Simulation summary

1. BaMn(SO₄)₂ [#150]: DFT (r2SCAN) magnetic moment 0.00 μ_B/atom
2. Na2C2O5 [Imm2]: hybrid DFT (HSE06) formation energy -1.64 eV atom⁻¹